Simulation summary

Nb2N (niobium nitride) in #162, Cd impurity, rich limits from the elemental reference phases or the onset of spontaneous vacancy formation, neglecting secondary compound phases by RPBE on r2SCAN geometries (remark: the same calculation in r2SCAN missed its lab check) -> Nb-rich equilibrium activation enthalpy of diffusion via V_Nb, with its most stable site as the zero of energy 5.56 eV, activation energy for Nb-vacancy-mediated diffusion at equilibrium under N-rich conditions, referenced to the most stable site 4.34 eV
Nb4N3 in I4/mmm, dissolved Mn, rich limits set by the pure elements or spontaneous vacancies, ignoring other compounds by DFT (r2SCAN) (remark: this method missed its lab check) -> Nb-rich equilibrium activation enthalpy of diffusion via V_Nb, with its most stable site as the zero of energy 5.03 eV, activation energy for Nb-vacancy-mediated diffusion at equilibrium under N-rich conditions, referenced to the most stable site 3.40 eV
NbN in P-6m2, dissolved Cr, rich limits set by the pure elements or spontaneous vacancies, ignoring other compounds by DFT (r2SCAN) (remark: this method missed its lab check) -> Nb-rich equilibrium activation enthalpy of diffusion via V_Nb, with its most stable site as the zero of energy 5.90 eV, activation energy for Nb-vacancy-mediated diffusion at equilibrium under N-rich conditions, referenced to the most stable site 3.24 eV